First-principles data

r2SCANh gives AlSbTe in #12 a net magnetic moment of 0.0 μB/atom. r2SCAN meta-GGA predicts that Np3Co2Si4 in C2/m has a formation energy of -0.6 eV/atom. r2SCAN meta-GGA gives LiBaLaWO6 in I-4 a formation energy of -3.0 eV/atom. r2SCAN meta-GGA gives Nb<sub>2</sub>C<sub>2</sub>H in #194 a volume of 9 Å³/atom. r2SCAN+U predicts that NaVO2 in R-3m has a density of 4.21 g/cm³. r2SCAN+rVV10 predicts that NaFe4S4 in P1 has a volume of 20 Å³/atom. r2SCAN meta-GGA gives silver bismuth selenide (AgBiSe<sub>2</sub>) in #227 a net magnetic moment of 0.0 μB/atom. r2SCAN meta-GGA predicts that K<sub>2</sub>CoH<sub>7</sub> in #8 (non-spin-polarized) has a calculated band gap of 2.8 eV. In the lab, FeTa3S6 (P6322) shows a band gap of 0 eV (metallic, no gap). DFT (PBE) gives FeTa<sub>3</sub>S<sub>6</sub> in #182 a calculated band gap of 0.0 eV. r2SCAN meta-GGA predicts that Ag<sub>2</sub>AlBS<sub>4</sub> in #82 has a formation energy of -0.6 eV/atom. r2SCAN meta-GGA gives ThV2O6 in C2/m a density of 6.50 g/cm³ and a cohesive energy of 6.69 eV/atom. r2SCAN meta-GGA gives Co<sub>2</sub>VAl in #225 a volume of 12 Å³/atom. DFT (PBE) predicts that AlWO<sub>4</sub> in #12 has a formation energy of -2.5 eV/atom. DFT (PBE) gives Ti<sub>2</sub>NiCu in #11 a calculated band gap of 0.0 eV. r2SCAN meta-GGA gives EuPdAs in #194 a volume of 22 Å³/atom. r2SCAN meta-GGA predicts that CsTaS3 in P63mc has a net magnetic moment of 0.0 μB/atom. r2SCAN+rVV10 predicts that K<sub>2</sub>Fe<sub>3</sub>CuAs<sub>4</sub> in #72 has a largest atomic moment of 2.93 μB, a magnetisation of 0.17 T, a size of the spin polarisation at Fermi level of 97 % and a lead of parallel spins over the best other order of -289 meV per magnetic atom. DFT (PBEsol) gives cubic Ca<sub>3</sub>AsN a density of 3.34 g/cm³. r2SCAN linear response predicts that CsFeF<sub>5</sub> in #83 has a Curie-Weiss temperature by linear response of -307 K. r2SCAN meta-GGA predicts that LaNi<sub>4</sub>Sb<sub>12</sub> in #204 has a net magnetic moment of 0.0 μB/atom. r2SCAN+U gives Sr2CoTaO6 in Fm-3m, cubic a calculated least direct gap of 2.59 eV. diffusion Monte Carlo on cohesion (with LDA's fixed nodes) gives Ca3SbN in Pm-3m a cohesive energy by diffusion Monte Carlo of 3.80 eV per atom. r2SCAN meta-GGA predicts that ScRh<sub>6</sub>Si<sub>4</sub> in #187 has a calculated band gap of 0.0 eV. rev-vdW-DF2 predicts that α-ZrNCl in Pmmn has a net magnetic moment of 0.0 μB/atom.